First-principles data

Within PBEsol on HSE06 geometries, Ga_{Hf}–Ga_{Hf} in HfZrO4 in Pc (polar orthorhombic phase, Hf and Zr in alternate (001) planes, charge -1, spin 1/2, about C1 symmetry, nucleus: Zr with 7 O at 2.03 to 2.29 Å, 2.19 Å from the atom with the most spin) (remark: this charge is never the stable one; the isotropic part is numerically unsure by about 3 MHz; the isotropic part lacks core polarization) is found to have a ⁹¹Zr Fermi contact term A_iso of 4.29 MHz.

Within DD-PBE0 on HSE06 geometries, H_{i}–Cl_{O} in monoclinic ZrO2 (charge +1, spin 1/2, on the O site with 3 Zr at a mean 2.09 Å, about C1 symmetry, nucleus: Zr with 6 O at 2.11 to 2.27 Å and 1 Cl at 2.44 Å, with the most spin) (remark: hardly checked against measurements for such a metal; this charge is never the stable one; much of the isotropic part may be the PAW potential's error; the isotropic part is numerically unsure by about 3 MHz; the orbital term is left out, and may be large; the isotropic part lacks core polarization) is found to have a ⁹¹Zr Fermi contact term A_iso of 87.8 MHz.